First-principles data

rev-vdW-DF2 predicts that Mo_i within the layer of freestanding monolayer MoS2 (2H phase) under a biaxial tensile strain of 4% has a stable charge state at midgap Fermi level of 0.00 e.
rev-vdW-DF2 predicts that an adatom of Al on free-standing monolayer 2H-WS2 has a stable charge state at midgap Fermi level of 1 e.